Computed values

1. Bi2RuFeO6 (R3, #146), (0001) in-plane biaxial strain of -1.2%: DFT (PBEsol) strain perpendicular to the (0001) plane 2.366 %
2. Ti3W3Ru7 (R3m, #160), (0001) in-plane biaxial strain of +2.4%: DFT (PBEsol) strain perpendicular to the (0001) plane -2.158 %
3. MoZrSe4 (P-6m2, #187), (0001) in-plane biaxial strain of -2%: rev-vdW-DF2 strain perpendicular to the (0001) plane 0.859 %
4. KNbSe2 (P63/mmc, #194), (0001) in-plane biaxial strain of -1%: DFT (PBE) strain perpendicular to the (0001) plane 0.466 %